Rb2AgCl7 (space group C2/m), neutral Vac_Cl center (next to 2 Cl), 40-atom cell, μi = μi(pure element); DFT (PBEsol); ΔEf: 1.32 eV
Mg4LaZn8 (space group C2/m), neutral Zn_Mg center (site 1 of 2), 26-atom cell, μi = μi(pure element); vdW-DF2 (remark: doubtful: it includes the strain energy of another functional's geometry); ΔEf: -0.02 eV
B8N3P4As (space group Pmm2), neutral Vac_B center (site 2 of 6), 64-atom cell, μi = μi(pure element); r2SCAN meta-GGA; ΔEf: 2.33 eV
La9In3C2 (space group P-3m1), neutral In_La center (14-fold site), 28-atom cell, μi = μi(pure element); SevenNet-0 (machine-learned potential); ΔEf: 0.50 eV
B6PAs3Sb2 (space group P3m1), neutral O_i center, 48-atom cell, μi = μi(pure element); SevenNet-0 (machine-learned potential); ΔEf: -2.21 eV
Zn3Se2Te (space group P3m1), neutral Cu_i center, 24-atom cell, μi = μi(pure element); DFT-LDA (remark: doubtful: it includes the strain energy of another functional's geometry); ΔEf: 2.00 eV
MgZn5S5Se (space group Pm), neutral S vacancy (site 5 of 5), 24-atom cell, from the pure elements; r2SCAN+D4; ΔEf: 4.27 eV
ZrMnGa5 (space group P4/mmm), neutral Zr_Ga center (11-fold site), 28-atom cell, μi = μi(pure element); DFT (PBEsol); ΔEf: 0.21 eV